First-principles data

Crystal  Case  Method  Remark  Result
hydroxylated (-111) surface of monoclinic HfO<sub>2</sub> with 2.3 terminal and 2.3 bridging OH groups per nm²  Cl atom (in Cl5Si2; bonded to Si; one of 3 alike) of the adsorbed product of the step O-H* + Si2Cl6 → O-Si(SiCl3)Cl2* + HCl (SiCl3 = trichlorosilyl), coverage 0.76 per nm²  PBEsol ΔSCF on r2SCAN+rVV10 geometries  not checked against measurements; the product may have lower forms  Cl 2p3/2 XPS chemical shift referenced to the Cl atom bonded to Si in the free Si<sub>2</sub>Cl<sub>6</sub> molecule -2.11 eV
O-precovered Ru(0001) (0.25 ML, hcp sites, 2×2)  Cl atom (bonded to 3 Ru of the surface) of reacted SiHCl3 (split into Cl2Si (on O and Ru), H (on Ru) and Cl (on Ru)), coverage 0.99 per nm²  r2SCAN ΔSCF on r2SCAN+rVV10 geometries  not checked against measurements; other products may be lower  Cl 2p3/2 binding energy shift relative to Cl bonded to Si in gas-phase SiHCl<sub>3</sub> (work function of the adsorbate-free surface added) -2.76 eV; ΔBE_initial(Cl 2p3/2) vs. Cl bonded to Si in SiHCl<sub>3</sub>(g), with Φ of the adsorbate-free surface added 0.79 eV; Cl 2p3/2 core-level shift minus its initial-state part, both relative to Cl bonded to Si in gas-phase SiHCl<sub>3</sub> and with the adsorbate-free surface work function added -3.55 eV
non-crystalline Al<sub>2</sub>O<sub>3</sub> carrying 7.2 fluorine atoms per nm² of surface  Cl atom (bonded to Zr, and to Al of the surface) of intact adsorbed ZrCl4, coverage 0.90 per nm²  PBEsol ΔSCF on r2SCAN+rVV10 geometries  not checked against measurements; one small patch, and a learned potential made the glass; the surface is metastable, as it has a lower form; a bond of the surface opens  Cl 2p3/2 XPS chemical shift referenced to the Cl atom bonded to Zr in the free ZrCl<sub>4</sub> molecule -0.46 eV
bare a-InGaZnO<sub>4</sub> surface  Cl atom (bonded to Zr) of intact adsorbed ZrCl4, coverage 0.86 per nm²  r2SCAN ΔSCF on r2SCAN+rVV10 geometries  not checked against measurements; one small patch, and a learned potential made the glass  Cl 2p3/2 XPS chemical shift referenced to the Cl atom bonded to Zr in the free ZrCl<sub>4</sub> molecule -1.77 eV; Cl 2p3/2 binding-energy shift excluding final-state relaxation, relative to Cl bound to Zr in gaseous ZrCl<sub>4</sub> -0.65 eV; final-state term of ΔBE(Cl 2p3/2) vs. gas-phase ZrCl<sub>4</sub> (reference Cl bonded to Zr) -1.12 eV
dehydrated amorphous SiO<sub>2</sub> with strained, exposed Si sites and 1.4 free OH/nm²  Cl atom (bonded to Si of the surface) of reacted BCl3 (split into BCl2 (on O) and Cl (on Si)), coverage 0.69 per nm²  PBEsol ΔSCF on r2SCAN+rVV10 geometries  not checked against measurements; one small patch, and a learned potential made the glass; the surface is metastable, as it has a lower form; other products may be lower  Cl 2p3/2 XPS chemical shift referenced to the Cl atom bonded to B in the free BCl<sub>3</sub> molecule -0.88 eV
bare NiSi(010), in the setting Pnma, whose b is the shortest axis  Cl atom (bonded to Ta; Cl-Ta 2.27 Å) of intact adsorbed TaCl5, coverage 0.89 per nm²  RPBE ΔSCF on r2SCAN+rVV10 geometries  not checked against measurements; the thin slab distorts; the surface is metastable, as it has a lower form; at best metastable, as a reacted form is lower  Cl 2p3/2 binding energy plus the adsorbate-free surface's work function, minus the 2p3/2 binding energy of Cl bonded to Ta in gaseous TaCl<sub>5</sub> at 2.32 Å from its heavy neighbor -1.97 eV
clean TiN(100) surface  Cl atom (in Cl2Hf; bonded to Hf, and to Ti of the surface; one of 2 alike) of the adsorbed product of the step HfCl3* → HfCl2* + Cl* (earlier: HfCl4 dissociates at its bond to Cl), coverage 0.86 per nm²  RPBE ΔSCF on r2SCAN+rVV10 geometries  not checked against measurements; the product may have lower forms  Cl 2p3/2 binding energy shift relative to Cl bonded to Hf in gas-phase HfCl<sub>4</sub> (work function of the adsorbate-free surface added) -3.81 eV
Mo(110) (clean surface)  Cl atom (bonded to Al, and to 2 Mo of the surface) of intact adsorbed AlCl3, coverage 0.89 per nm²  RPBE ΔSCF on r2SCAN+rVV10 geometries  not checked against measurements; at best metastable, as a reacted form is lower  Cl 2p3/2 binding energy shift relative to Cl bonded to Al in gas-phase AlCl<sub>3</sub> (work function of the adsorbate-free surface added) -2.57 eV
bare β-Si3N4(10-10)  Cl atom (bonded to Si of the surface; one of 2 alike) of reacted HfCl4 (split into Cl2Hf (on N and Si) and 2 × Cl (on Si)), coverage 0.76 per nm²  HSE06 ΔSCF on r2SCAN+rVV10 geometries  not checked against measurements; other products may be lower  Cl 2p3/2 XPS chemical shift referenced to the Cl atom bonded to Hf in the free HfCl<sub>4</sub> molecule -0.72 eV
clean CoSi<sub>2</sub>(111) with the surface stacking sequence Si/Co/Si  Cl atom (bonded to Si of the surface) of reacted ClF3 (split into Cl (on Si) and 3 × F (on Si)), coverage 0.91 per nm²  RPBE ΔSCF on r2SCAN+rVV10 geometries  not checked against measurements; other products may be lower  shift in Cl 2p3/2 core ionisation energy (binding energy plus adsorbate-free surface work function) relative to chlorine attached to 3 F in ClF<sub>3</sub> gas -8.79 eV
Cu(111) (clean surface)  Cl atom (bonded to Hf, and to Cu of the surface) of intact adsorbed HfCp2Cl2, coverage 1.14 per nm²  RPBE ΔSCF on r2SCAN+rVV10 geometries  not checked against measurements  core-level Cl 2p3/2 binding-energy shift (relative to Cl bonded to Hf in gaseous HfCp2Cl2, after adding the adsorbate-free surface's work function) -0.61 eV
clean RuAl(110) surface  Cl atom (bonded to Al and 2 Ru of the surface; one of 3 alike) of reacted SiMeCl3 (split into CH3Si (on Al and Ru) and 3 × Cl (on Al and Ru)), coverage 1.00 per nm²  r2SCAN ΔSCF on r2SCAN+rVV10 geometries  not checked against measurements; other products may be lower  core-level Cl 2p3/2 binding-energy shift (relative to Cl bonded to Si in gaseous SiMeCl3, after adding the adsorbate-free surface's work function) -2.64 eV; initial-state part of the Cl 2p3/2 shift (relative to Cl bonded to Si in gaseous SiMeCl3, after adding the adsorbate-free surface's work function) 0.65 eV; final-state (screening) part of the Cl 2p3/2 shift (relative to Cl bonded to Si in gaseous SiMeCl3, after adding the adsorbate-free surface's work function) -3.29 eV